r2SCAN run on InPd5Se (No. 123) finished: net magnetic moment = 0.00 μB/atom
r2SCAN+rVV10 run on LaLiS2 (No. 166) finished: net magnetic moment = 0.00 μB/atom